DFT results

## cubic Al (space group Fm-3m), (111) cleavage through a layer of substitutional Re on Al sites, Γ_Re = 3.63 nm⁻² (1 per 4 primitive 2D cells), cell charge q = 0, cleaved between atomic planes spaced by 2.30 Å
RPBE on rescaled r2SCAN geometries results
remark: not checked against measurements
change in work of separation per Re solute atom vs. the undoped crystal, without surface relaxation: 0.88 eV
critical stress σc for rigid cleavage, estimated at the r²SCAN peak-stress opening: 14.7 GPa
relative change in cohesive strength vs. the pure crystal (estimated at the r2SCAN peak-stress separation): 35.6 %